DFT results

We ran PET-OMAD-S (machine-learned potential) on InGaPAs (Pmm2, no. 25) and found that its B0 is 64 GPa.

We ran DD-RSH-CAM on Ca2NCl (P6_3/mmc, no. 194) and found that its theoretical minimum direct energy gap is 4.466 eV.

We ran HSE06 on Sr2AlNbO6 (I4/m, no. 87) (remark: doubtful) and found that its theoretical minimum direct energy gap is 4.609 eV and its hole eff. mass (directional harmonic avg.) is 1.105 mₑ.

When Hf3TaN3 (R3m, no. 160) is calculated with optB86b-vdW, the near-Fermi-level density of states (DOS, window half-width ≈ 0.2 eV) is 0.462 states/eV per atom.

When BeZn4S4Te (R3m) (-1.2% uniaxial strain along [11-20]) is calculated with PET-MAD-S 1.6 (machine-learned potential), the energy difference ΔE with respect to the unstrained lattice is 0.812 meV per atom and the uniaxial stress (tension positive) is -1.060 GPa.

We ran r2SCAN-L on Sn3S2BrCl (Cm, no. 8) (remark: doubtful: it includes the strain energy of another functional's geometry) and found that its ΔHf is -0.7 eV atom⁻¹.

We ran r2SCAN on InAl2NAs2 (P3m1, no. 156) (biaxial ε∥ = +1.5%, (0001) plane) and found that its cell volume per atom is 21 Å³ per atom.

We ran rVV10 on TaMo3S4Se4 (P3m1, no. 156) and found that its ΔHf is -0.8 eV atom⁻¹.

When HfPdGe (P-6m2, no. 187) is calculated with r2SCAN, the near-Fermi-level density of states (DOS, window half-width ≈ 0.2 eV) is 0.335 states/eV per atom, the mean Fermi velocity ⟨vF⟩ is 6.089 10⁵ m/s, the isotropically averaged Drude plasma energy is 4.579 eV, the unscreened plasma energy in the basal plane is 3.590 eV, the Drude ħω_p (c-axis component) is 6.093 eV and the bulk resistivity × MFP, directional mean is 15.68 10⁻¹⁶ Ω m².

We ran B1WC on ordered InP0.8As0.2 (R3m, no. 160) and found that its theoretical minimum direct energy gap is 1.008 eV.

When HfCuAl5 (P4/mmm, no. 123) is calculated with HSE06 (remark: doubtful: it includes the strain energy of another functional's geometry), the ΔHf is -0.2 eV atom⁻¹.

When Sn2Si8GeC (Cm, no. 8) is calculated with HSE06, the B0 is 92 GPa.

When Sc4In3N7 (R3m, no. 160) ([0001] axis strained by -4.5%, remaining dimensions unchanged) is calculated with r2SCAN, the theoretical band gap Eg is 1.3 eV.

We ran LDA on Ta2Mo3 (I4/mmm, no. 139) and found that its near-Fermi-level density of states (DOS, window half-width ≈ 0.2 eV) is 0.545 states/eV per atom.

We ran PBEsol on BaMgHg2Al2 (P-3m1, no. 164) (in the unit cell of BaMgAu2Al2) and found that its near-Fermi-level density of states (DOS, window half-width ≈ 0.2 eV) is 0.418 states/eV per atom.

We ran PET-OMat-S (machine-learned potential) on Ca2Ni3 (P-3m1) and found that its polycrystalline shear modulus in the Voigt-Reuss-Hill approximation is 22.61 GPa, its isotropic Young's modulus in the Voigt–Reuss–Hill (VRH) scheme is 56.92 GPa, its stiffness matrix element C11 is 116.2 GPa, its stiffness matrix element C12 is 40.74 GPa, its stiffness matrix element C13 is 7.20 GPa and its stiffness matrix element C33 is 52.25 GPa.